{"formula": "film of hexagonal NbSe2(0001) on cubic HfRu(111)", "xc": "r²SCAN+rVV10", "separation work [J m⁻²]": 2.55, "minimum interfacial distance [Å]": 2.42, "contact potential difference (CPD) [eV]": 1.57}
{"formula": "Rh(111)/Sr-terminated SrHfO3(101)", "xc": "r²SCAN+rVV10", "vertical distance across the interface [Å]": 2.37}
{"formula": "film of hexagonal WB2(10-12) on monoclinic Ba2TiO4(001)", "xc": "r²SCAN+rVV10", "remark": "this method failed a lab check: work of separation", "separation work [J m⁻²]": 1.57}
{"formula": "a-ZrO2 with a crystalline Ta3Re metal gate, interfacial oxygen 2 nm⁻²", "xc": "r2SCAN", "remark": "a learned potential made the glass", "metal work function after separation from the dielectric [eV]": 4.894, "unrelaxed W_sep [J m⁻²]": 3.706}
{"formula": "a-Al0.8La0.2O1.5/GaN heterojunction", "xc": "dielectric-dependent PBE0", "remark": "a learned potential made the glass", "calculated band gap of the dielectric [eV]": 6.724}
{"formula": "interface of AlxGa1−xSb (x = 0.875) with AlxGa1−xSb (x = 0.1875) on GaSb(001)", "xc": "HSE06 + SOC", "ΔEc (Al0.1875Ga0.8125Sb relative to Al0.875Ga0.125Sb) [eV]": -0.288, "ΔEv (Al0.875Ga0.125Sb relative to Al0.1875Ga0.8125Sb) [eV]": -0.306, "calculated bandgap of Al0.875Ga0.125Sb [eV]": 1.394, "calculated bandgap of Al0.1875Ga0.8125Sb [eV]": 0.800}
{"formula": "amorphous Sc0.5Si0.5O1.07N0.46 on AlGaAs2", "xc": "r2SCAN", "remark": "a learned potential made the glass; this method failed its lab check", "ρ (insulator) [g cm⁻³]": 3.062, "relative permittivity of the insulating film at optical frequencies": 3.646}
{"formula": "Ccce AuSn4(001) on Fm-3m Rb2Se(111)", "xc": "r²SCAN+rVV10", "remark": "this method failed a lab check: work of separation", "separation work [J m⁻²]": 0.37}
{"formula": "film of wolframite-type ZnWO4(010) on orthorhombic Ca2Ge(100)", "xc": "r²SCAN+rVV10", "separation work [J m⁻²]": 1.21, "minimum interfacial distance [Å]": 2.27, "interface dipole potential [eV]": 1.45}
{"formula": "film of orthorhombic Pb2OClF(111) on β-Li3Sb(111)", "xc": "r²SCAN+rVV10", "separation work [J m⁻²]": 0.94, "minimum interfacial distance [Å]": 1.76, "interface dipole potential [eV]": -0.64}
{"formula": "monolayer PtSTe stacked on monolayer MoSTe", "xc": "HSE06 with r²SCAN's spin-orbit shift", "calculated bandgap of MoSTe [eV]": 1.490, "calculated bandgap of PtSTe [eV]": 1.230}
{"formula": "Ti3Ga on amorphous Al2O3", "xc": "r2SCAN", "remark": "a learned potential made the glass", "metal work function after separation from the dielectric [eV]": 3.593, "unrelaxed W_sep [J m⁻²]": 2.743}
{"formula": "film of monoclinic MoTe2(001) on hexagonal Ti2GaC(0001)", "xc": "r²SCAN+rVV10", "separation work [J m⁻²]": 2.22, "minimum interfacial distance [Å]": 2.71, "contact potential difference (CPD) [eV]": -0.01}
{"formula": "a-Al2O3 with a crystalline Ni3Cu metal gate, interfacial oxygen 7 nm⁻²", "xc": "r2SCAN", "remark": "a learned potential made the glass", "metal work function after separation from the dielectric [eV]": 6.222, "unrelaxed W_sep [J m⁻²]": 2.077}
{"formula": "bilayer Zr5P2Se4", "xc": "r²SCAN+rVV10", "out-of-plane interlayer force constant per unit area [GPa/nm]": 55.2, "ks [GPa/nm]": 16.7, "interlayer gap d_gap (nucleus to nucleus) [Å]": 3.015}
{"formula": "TiH2 on Si(110)", "xc": "r2SCAN", "interfacial energy γ [J m⁻²]": 0.94}